We ran RPBE//r2SCAN+rVV10 on the etch step (*O)2SiF2 + HCl(g) → (*O)SiClF2 + *OH (HCl breaking the Si-O back bond; once the site has reacted with 1 HF) on α-cristobalite SiO2(101) with 4.9 NH2 per nm² (1.63 nm² cell) (remark: r2SCAN+rVV10 missed its lab check on barriers; a proton is already shared or passed in the adsorbed state; the surface is metastable, as it has a lower form) and found that its E$_{a}$ (from the adsorbed state) is 1.74 eV and its overall forward barrier (maximum energy rise between any two states in reaction order) is 1.74 eV.
We ran HSE06-D3(BJ)//r2SCAN+rVV10 on the reaction CH(CH3)2* → H* + C3H6(g) (β-hydride elimination; the group's β H atom goes to a surface Ge atom that is two bonds from its site) at the two atoms of one dimer (Ge-CH(CH3)2 and Ge-H) on otherwise bare Ge(001)-(2×1) (2.56 nm² slab cell) (remark: not checked against measurements) and found that its energy barrier is 1.95 eV, its ΔE‡_rev (adsorbed products) is 0.80 eV and its overall activation energy, largest rise from any state to a later one, with desorption included is 2.04 eV.
When the etch step (*Si)SiCl3 → *SiCl + SiCl2(g) (SiCl2 leaving; once the site has reacted with 2 HCl) on Si(111) covered by 1 ML Cl (one per top Si atom) (lateral cell area of 1.15 nm²) is calculated with HSE06-D3(BJ)//r2SCAN+rVV10 (remark: r2SCAN+rVV10 missed its lab check on barriers; includes the strain of a crowded layer), the reaction barrier is 0.54 eV and the barrier for the reverse step, starting from the adsorbed products is 0.41 eV.
We ran RPBE//r2SCAN+rVV10 on the reaction C(CH3)3* → H* + CH2C(CH3)2(g) (β-hydride elimination; the group's β H atom goes to the Ga atom that bore the alkyl) at two bonded surface atoms (Ga-C(CH3)3 and bare As) on otherwise uncovered (110) surface of GaAs (1.35 nm² slab cell) (remark: not checked against measurements; a higher saddle may lie on the way; a lower path may exist; the saddle covers only a later part of the step; the surface rearranged as it relaxed) and found that its energy barrier is 0.71 eV.
When the reaction WCl5 → WCl4* + Cl* (dissociative adsorption) on adsorbate-free monoclinic HfO$_{2}$($\bar{1}$11) (1.31 nm² slab cell) is calculated with HSE06-D3(BJ)//r2SCAN+rVV10 (remark: r2SCAN+rVV10 missed its lab check on barriers), the E$_{a}$ from the adsorbed state is 0.32 eV, the transition-state energy relative to the separated reactants is -3.66 eV and the reverse barrier is 0.56 eV.
When the reaction SiCl3* → SiCl2* + Cl* (further dissociation; following Si2Cl6 → SiCl3* + SiCl3*; the grafted Si is bonded to one O of the surface; SiCl3 = trichlorosilyl) on bare α-Al2O3(0001) (1.37 nm² cell) is calculated with RPBE//r2SCAN+rVV10 (remark: not checked against measurements), the activation energy relative to the initial point of the path is 0.01 eV and the reverse barrier is 0.04 eV.
When the reaction Al-N-H* + TaCl5 → Al-N-TaCl4* + HCl (next cycle's ligand exchange; following N-H* + AlMe3 → N-AlMe2* + CH4 and then N-AlMe2* + NH3 → N-AlMe(NH2)* + CH4 and then N-AlMe(NH2)* + NH3 → N-Al(NH2)2* + CH4; the grafted Al is bonded to one N and two NH2 of the surface) on β-Si$_{3}$N$_{4}$(0001) functionalized with 6.0 NH$_{2}$ and 6.0 NH per square nanometer (periodic cell with a 1.50 nm² cross section) is calculated with HSE06-D3(BJ)//r2SCAN+rVV10 (remark: r2SCAN+rVV10 missed its lab check on barriers; a higher saddle may lie on the way; other bonds change too), the activation energy E$_{a}$ measured from the adsorbed state is 0.97 eV and the overall activation energy (maximum energy increase from any state to any later state, including desorption) is 1.19 eV.
When the ligand transfer F* + NbCl5 → Cl* + NbFCl4, which hands Cl to a top Zn atom (originally bonded to 5 F) on ZnF2(110) (1.65 nm² cell) is calculated with ωB97M-V//r2SCAN+rVV10 (remark: r2SCAN+rVV10 missed its lab check on barriers; a higher saddle may lie on the way; a lower path may exist; the saddle may be that of another motion), the E$_{a}$ from the adsorbed state is 0.60 eV, the transition-state energy relative to the separated reactants is -1.09 eV and the barrier for the reverse step, starting from the adsorbed products is 0.77 eV.
We ran RPBE//r2SCAN+rVV10 on the reaction Ti(OiPr)4 → Ti(OiPr)3* + OiPr* (dissociative adsorption) on clean ZnO(10$\bar{1}$0) surface (wurtzite, B4) (1.34 nm² slab cell) (remark: r2SCAN+rVV10 missed its lab check on barriers; a lower path may exist; crowded by its periodic images) and found that its E$_{a}$ from the adsorbed state is 0.59 eV, its transition-state energy relative to the separated reactants is 0.33 eV and its reverse barrier is 0.16 eV.
We ran HSE06-D3(BJ)//r2SCAN+rVV10 on the reaction H(g) + SiH2Cl* → SiH2* + HCl(g) (abstraction by a radical) at a surface Si atom on otherwise H-terminated 3C-SiC(001)-(2×1) surface (H bonded to a neighbouring Si, A = 1.52 nm² per cell) (remark: r2SCAN+rVV10 missed its lab check on barriers) and found that its E$_{a}$ from the adsorbed state is 0.56 eV, its transition-state energy relative to the separated reactants is 0.52 eV, its ΔE‡_rev (adsorbed products) is 0.58 eV and its overall activation energy, largest rise from any state to a later one, with desorption included is 0.56 eV.
We ran RPBE//r2SCAN+rVV10 on the reaction H* + H* → H2(g) (recombinative desorption) at neighbouring atoms of two dimers in one row (Si-H and Si-H) on H-covered Ge(001)-2×1, with its top layer of Si (2.56 nm² cell) (remark: r2SCAN+rVV10 missed its lab check on barriers) and found that its energy barrier is 2.11 eV, its ΔE‡_rev (adsorbed products) is 0.03 eV and its overall activation energy, largest rise from any state to a later one, with desorption included is 2.11 eV.
We ran ωB97M-V//r2SCAN+rVV10 on the etch step COF2(g) → COF (on 1 P) + F (on 1 In) (COF2 breaking its C-F bond) on clean InP(110) (lateral cell area of 1.47 nm²) (remark: not checked against measurements; the path starts from an adduct; the saddle covers only a later part of the step) and found that its E$_{a}$ from the adsorbed state is 0.08 eV, its transition-state energy relative to the separated reactants is -0.48 eV and its largest cumulative energy rise between any state and a later one on the reaction pathway is 0.08 eV.